AgLaO2 (P63/mmc); r2SCAN meta-GGA; energy of formation: -2.19 eV per atom
cubic Cd7Sn (Fm-3m); r2SCAN meta-GGA; energy of formation: 0.06 eV per atom
Cs2RbIrCl6 (Fm-3m); HSE06 hybrid DFT; energy of formation: -1.56 eV per atom
triclinic ordered Zn1.5Cd0.5AlPN4 (P1); r2SCAN meta-GGA; energy of formation: -0.74 eV per atom
W3Nb (Ama2); rMS-RPBEl (remark: doubtful: it includes the strain energy of another functional's geometry); energy of formation: 0.07 eV per atom
rhombohedral SnPb3S8 (R-3); HSE06 hybrid DFT; energy of formation: -0.28 eV per atom
tetragonal ZrNiSi2 (P4/nmm); DFT-LDA; energy of formation: -0.76 eV per atom
Cu4SnTe4 (I-42m); BLYP (remark: doubtful: it includes the strain energy of another functional's geometry); energy of formation: 0.02 eV per atom
hexagonal CsY2TlTe4 (P-6m2); r2SCAN meta-GGA; energy of formation: -1.47 eV per atom
LaTi2Si2C (P4/mmm); HSE06 hybrid DFT (remark: doubtful: it includes the strain energy of another functional's geometry); energy of formation: -0.86 eV per atom
monoclinic GaAl2As2Bi (Cm); DFT (PBEsol); energy of formation: -0.19 eV per atom
RbLiO6 (C2/m); HSE06 hybrid DFT; energy of formation: -0.22 eV per atom
monoclinic SrSnHgO2Br2 (Cm); DFT (PBEsol); energy of formation: -1.52 eV per atom
monoclinic ZrNbVN3 (Cm); r2SCAN+SOC; energy of formation: -1.31 eV per atom
monoclinic CsGaTe2 (C2); SOGGA; energy of formation: -0.63 eV per atom
orthorhombic ordered Cd0.75Zn0.25Te (Pmm2); HSE06 hybrid DFT; energy of formation: -0.60 eV per atom